amorphous SiO2, interstitial Cl, mean over sites by r²SCAN (remark: the same calculation in HSE06 failed its lab check; a learned potential made the glass) => transition level above valence band (+1/0) 0.72 eV, transition level above valence band (0/-1) 2.52 eV
amorphous Ni61Au22B17 by r²SCAN (remark: a learned potential made the glass; the alloy has partly unmixed; not converged) => thermopower at 300 K -5.5 μV/K